Computed values

Al$_2$Ga$_2$Ca$_2$Sr (space group R$\bar{3}$m) by r2SCAN => average interband contribution to Im(ε) in the 800–2500 nm range 9.1
Sc3Ru2Cd (space group P4/mmm) by r2SCAN => average interband contribution to Im(ε) in the 800–2500 nm range 22
Ga$_2$LaCa (space group Amm2) by r2SCAN => average interband contribution to Im(ε) in the 800–2500 nm range 24
GaIrMo (space group I4mm) by r2SCAN => average interband contribution to Im(ε) in the 800–2500 nm range 26
Sr2Al2Br (space group R-3m) by r²SCAN+rVV10 => average interband contribution to Im(ε) in the 800–2500 nm range 6.5
C15 Rh$_2$Yb by r2SCAN => average interband contribution to Im(ε) in the 800–2500 nm range 54
RhMgSc (space group I4mm) by r2SCAN => average interband contribution to Im(ε) in the 800–2500 nm range 46
Pt$_5$ZrP (space group P4/mmm) by r2SCAN => average interband contribution to Im(ε) in the 800–2500 nm range 27
Ir$_2$Sc$_7$Te$_2$ (space group Imm2) by r2SCAN => average interband contribution to Im(ε) in the 800–2500 nm range 31
Sn$_2$Al$_2$Sr (space group I4/mmm) by r2SCAN => average interband contribution to Im(ε) in the 800–2500 nm range 10
PtSr (space group Cmcm) by r2SCAN => average interband contribution to Im(ε) in the 800–2500 nm range 20
Sc$_5$Sb (space group Cmmm) by r2SCAN => average interband contribution to Im(ε) in the 800–2500 nm range 34
Co$_3$MnSc$_2$ (space group P6$_3$/mmc) by r2SCAN => average interband contribution to Im(ε) in the 800–2500 nm range 47
Ag$_5$Pd$_6$Sb (space group Immm) by r2SCAN => average interband contribution to Im(ε) in the 800–2500 nm range 36
PdScSi (space group Pnma) by r2SCAN => average interband contribution to Im(ε) in the 800–2500 nm range 25
IrFe$_2$Hf$_3$ (space group P4/mmm) by r2SCAN => average interband contribution to Im(ε) in the 800–2500 nm range 27